We ran B3LYP-D4/C-PCM with no outer waters on the aqueous species Fe(C2H7O7P2)(H2O)4²⁺ (octahedral, sextet, ligand bound by 2 phosphoryl O, protonated at alcohol O and phosphoryl O ×3; ligand, in any protonation state: 1-hydroxyethane-1,1-diphosphonate) and found that its shortest bond length from Fe to the ligand's phosphoryl O is 1.919 Å, its longest bond length from Fe to the ligand's phosphoryl O is 1.999 Å, its minimum Fe–O(H2O) bond distance is 2.069 Å and its max. iron–water bond length r(Fe–O_w) is 2.080 Å.